The reaction O-H* + Ta(NMe2)5 → O-Ta(NMe2)4* + HNMe2 (first ligand exchange) on α-cristobalite SiO$_2$(101) terminated by 4.9 non-geminal single silanol groups per nm² (A = 1.63 nm² per surface cell) was studied in r2SCAN+rVV10 (remark: this method missed its lab check on barriers; a lower path may exist; the saddle may be that of another motion), where its barrier height with respect to an intermediate equals 0.17 eV, its apparent activation energy (TS relative to the separated reactants) equals -0.86 eV, its reverse activation energy from the adsorbed products equals 1.08 eV and its overall reaction barrier, maximum energy rise from any state to a subsequent state, including product desorption equals 0.76 eV.

The etch step (*Ge)2(*SiH)SiH + HCl(g) → (*Ge)2SiHCl + *SiH2 (HCl breaking the Si-Si dimer bond; Ge in place of two of the site's Si neighbours) on Si(100)-(2×1) surface with every surface dimer terminated by one H per atom (surface area of 1.18 nm² per cell) was studied in RPBE//r2SCAN+rVV10 (remark: r2SCAN+rVV10 missed its lab check on barriers), where its energy barrier from the adsorbed state equals 1.49 eV, its energy of the transition state relative to the isolated reactants equals 1.57 eV, its activation energy of the reverse reaction equals 2.03 eV and its maximum energy climb along the reaction path, from any state to a later one equals 1.57 eV.

Within rev-vdW-DF2//r2SCAN+rVV10, the reaction Ge2H6(g) → Ge2H5* + H* (dissociative adsorption) at the two atoms of one dimer (bare Ge and bare Ge) on clean Si(001) 2×1 (A = 2.36 nm² per surface cell) (remark: r2SCAN+rVV10 missed its lab check on barriers; a barrierless path may exist) is found to have an energy barrier measured from the adsorbed state of 0.63 eV, an apparent activation energy (TS relative to the separated reactants) of -0.04 eV, an activation energy of the reverse reaction of 1.80 eV and an overall barrier height, largest energy difference between any state and a later, higher one of 0.63 eV.

The reaction O-H* + Ru(dmpd)2 → O-Ru(dmpd)* + Hdmpd (Ru(dmpd)2 = bis(2,4-dimethylpentadienyl)ruthenium) on amorphous HfO$_2$ surface with an OH density of 6.7 nm⁻² (A = 1.19 nm² per cell) was studied in optB88-vdW//r2SCAN+rVV10 (remark: r2SCAN+rVV10 missed its lab check on barriers; an approximate top, which may be no true saddle; one patch of a glass that a learned potential made; the saddle may be that of another motion), where its reaction barrier from the adsorbed state equals 1.33 eV and its apparent barrier (transition state vs. separated reactants) equals -0.25 eV.

Within rev-vdW-DF2//r2SCAN+rVV10, the etch step (*N)2(*NH)Si(NH2) + HF(g) → (*N)2SiF(NH2)···*NH2 (HF adding across the Si-N back bond (to *NH)) on NH$_2$/NH-terminated a-Si$_3$N$_4$ (4.3 NH$_2$ nm⁻², 4.3 NH nm⁻²) (at the Si that starts bonded to N at 1.71, N at 1.71, N at 1.81 and N at 1.85 Å, 1.16 nm² cell) (remark: r2SCAN+rVV10 missed its lab check on barriers; a lower path may exist; its edge-sharing tetrahedra may be unusually reactive; one patch of a glass that a learned potential made; one site of one small amorphous model; the surface is metastable, as it has a lower form) is found to have an activation energy E$_a$ with respect to the adsorbed reactant state of 1.57 eV and an E(TS) − E(separated reactants) of 0.67 eV.

The reaction O-H* + MoOF4 → O-MoOF3* + HF on TiN(111), with a full layer of O in the places of the next N, and H on one O in three (0.93 nm² cell) was studied in r2SCAN+rVV10 (remark: this method missed its lab check on barriers; crowded by its periodic images; the adsorbed molecule is an ion), where its reaction barrier from the adsorbed state equals 0.42 eV.